Tl₂Nb₃Se₆ in No. 155 / r2SCAN / calculated density 7.12 g/cm³ / E_hull (compound itself excluded from the hull) -20 meV/atom / cohesion energy 4.45 eV/atom / total DOS at the Fermi energy 0.33 per eV per atom
stannite-type Ag₂ZnSnS₄ / r2SCAN / calculated density 4.78 g/cm³ / E_hull (compound itself excluded from the hull) 20 meV/atom / cohesion energy 3.27 eV/atom; vs observed: Ag2ZnSnS4 (pirquitasite, I-4): density 4.822 g/cm³ (X-ray density, natural mineral)
La₃PtSn in No. 62 / r2SCAN+rVV10 / calculated density 7.89 g/cm³ / E_hull (compound itself excluded from the hull) 19 meV/atom / cohesion energy 5.41 eV/atom / total DOS at the Fermi energy 0.80 per eV per atom
BaEuF₅ in No. 15 / r2SCAN / calculated density 5.87 g/cm³ / E_hull (compound itself excluded from the hull) -7 meV/atom / cohesion energy 5.33 eV/atom
Lu2Mn3Sb3O14 in C2/m / r2SCAN+U / calculated density 7.00 g/cm³ / E_hull (compound itself excluded from the hull) 37 meV/atom
YZn₅ in No. 191 / r2SCAN / calculated density 6.95 g/cm³ / E_hull (compound itself excluded from the hull) -5 meV/atom / cohesion energy 2.25 eV/atom / total DOS at the Fermi energy 0.29 per eV per atom
PtIn₆Ga₂O₈ in No. 225 / r2SCAN / calculated density 7.58 g/cm³ / E_hull (compound itself excluded from the hull) -36 meV/atom / cohesion energy 4.52 eV/atom
ZrVP in No. 62 / r2SCAN+rVV10 / calculated density 6.31 g/cm³ / E_hull (compound itself excluded from the hull) -126 meV/atom / cohesion energy 6.06 eV/atom / total DOS at the Fermi energy 0.44 per eV per atom
BiGa7Ti8F48 in P-1 / r2SCAN+U / calculated density 4.03 g/cm³ / E_hull (compound itself excluded from the hull) 15 meV/atom
BeIn₁₆Ge₇Te₃₂ in No. 82 / PBEsol / calculated density 5.52 g/cm³ / E_hull (compound itself excluded from the hull) 81 meV/atom
Ta5W4 in I4/mmm / r2SCAN / calculated density 17.82 g/cm³ / E_hull (compound itself excluded from the hull) 8 meV/atom / cohesion energy 8.05 eV/atom / total DOS at the Fermi energy 0.78 per eV per atom
Y₄TeS₂ in No. 63 / r2SCAN / calculated density 5.25 g/cm³ / cohesion energy 5.23 eV/atom / total DOS at the Fermi energy 0.511 per eV per atom
Sr₇Mn₆O₁₉ in No. 12 / r2SCAN / calculated density 5.31 g/cm³ / E_hull (compound itself excluded from the hull) 5 meV/atom / cohesion energy 5.34 eV/atom
Sc₂RuSi₂ in No. 12 / r2SCAN / calculated density 4.79 g/cm³ / E_hull (compound itself excluded from the hull) 2 meV/atom / cohesion energy 5.67 eV/atom / total DOS at the Fermi energy 0.55 per eV per atom
ScTi2N in Cmmm / r2SCAN / calculated density 4.25 g/cm³ / E_hull (compound itself excluded from the hull) 77 meV/atom / cohesion energy 5.57 eV/atom / total DOS at the Fermi energy 0.88 per eV per atom
HeNb₁₀Si₆ in No. 189, nonmagnetic calculation / r2SCAN / calculated density 6.94 g/cm³ / cohesion energy 5.90 eV/atom / total DOS at the Fermi energy 0.31 per eV per atom